Computed values

| compound | symmetry | case | method | remark | result |
|---|---|---|---|---|---|
| polar orthorhombic (Pca21) Hf0.5Zr0.5O2 with Sc on 12.5% of the cation sites and compensating vacancies on 3.12% of the O sites | - | (001) film at -2% biaxial strain, one quasi-random Hf14Zr14Sc4O62 cell, uniform polarization reversal with the polar and spacer layers swapping roles | HSE06 on r2SCAN+rVV10 geometries | the polar phase is strongly distorted | computed energy band gap (at the transition state) 5.3 eV |
| Ge-doped InAlP2 (P4̅m2), 1.56% Ge_P, 3.4×10²⁰ cm⁻³ | - | chemically ordered alloy, periodic neutral impurities, r2SCAN lattice of the undoped host, spin-orbit coupling neglected | r2SCAN | not checked against measurements | energy of the conduction valley at 0.21 of the way from Γ to Z relative to the band edge in the undoped host 0.134 eV; change on doping of the conduction-band valley energy at 0.21 from Γ to Z relative to E_C 0.001 eV; energy of the conduction valley at R relative to the band edge in the undoped host 0.267 eV; doping-induced change in the R conduction-valley energy relative to the CBM 0.003 eV |
| VN | #187 | Cl bound to the V vacancy, Cl with 6 N and 3 V neighbors, including V vacancy formation, chemical potentials from gaseous Cl2 for Cl and the pure element for V | RPBE on rescaled r2SCAN geometries | not checked against measurements | E_sol (no ZPE) 9.12 eV; energy of solution corrected for zero-point vibrations using r2SCAN frequencies 9.15 eV |
| wurtzite AlN | #186 | substitutional Be on the Al site paired with a vacant N site, M_tot = 0 μ_B at q = +2, M_tot = 1 μ_B at q = +1 | HSE06 | such values missed their lab check | reorganisation energy λ for q = +2, starting at the q = +1 equilibrium geometry 1.27 eV; S_HR in charge state +2, from the geometry of charge state +1 35; effective phonon energy at charge +2, +2/+1 configuration coordinate 33 meV; reorganisation energy λ for q = +1, starting at the q = +2 equilibrium geometry 1.34 eV; S_HR in charge state +1, from the geometry of charge state +2 34; effective phonon energy at charge +1, +2/+1 configuration coordinate 35 meV |